Formula; Symmetry; Case; Theory; Remark; Defect formation energy [eV]
ordered W0.75Mo0.25Si2; P2/m; V_W^{×} (site 2 of 2), 24-atom cell, chemical potentials of the pure elements; r2SCAN; -; 3.4
C1 N2 Ti3; C2/m; V_C^{×}, 30-atom cell, chemical potentials of the pure elements; PBEsol; -; 0.8
Ir1 Ru1; P-6m2; V_Ir^{×}, supercell of 36 atoms, under iridium-rich conditions; PBEsol; -; 2.4
ordered Mo0.875W0.125; Im-3m; Mo_W^{×}, supercell of 32 atoms, under molybdenum-rich conditions; PBEsol; -; 0.0
body-centered cubic Ta; -; C_i^{×}, 32-atom cell, chemical potentials of the pure elements; PBE; doubtful: it includes the strain energy of another functional's geometry; -0.6
As1 In1; P3m1; H_i^{×}, 36-atom cell, chemical potentials of the pure elements; PBEsol+D3; doubtful: it includes the strain energy of another functional's geometry; 0.9
As2 Ga3 Sb1; P3m1; F_i^{×}, 36-atom cell, chemical potentials of the pure elements; PW91; doubtful: it includes the strain energy of another functional's geometry; -2.4
Hf4 S2 Se3 Te3; P3m1; V_Hf^{×} (site 4 of 4), 36-atom cell, chemical potentials of the pure elements; MACE-MPA-0 (machine-learned potential); doubtful: it includes the strain energy of another functional's geometry; 4.5
WSnS2Se2; P3m1; neutral Se vacancy (next to 3 W), 24-atom cell, from the pure elements; PET-OMat-S (machine-learned potential); doubtful: it includes the strain energy of another functional's geometry; 3.5
ordered Hf0.25Ti0.75O2; Cmmm; V_Ti^{×} (site 2 of 2), 24-atom cell, chemical potentials of the pure elements; PBEsol; -; 15.5
Bi1 Ge1 Sb3 Te7; P3m1; Sb_Te^{×} (site 7 of 7), 36-atom cell, chemical potentials of the pure elements; PET-OMat-S (machine-learned potential); doubtful: it includes the strain energy of another functional's geometry; 0.3
Li3PS2Se2; C2; neutral Se vacancy, 32-atom cell, from the pure elements; RPBE; doubtful: it includes the strain energy of another functional's geometry; 0.8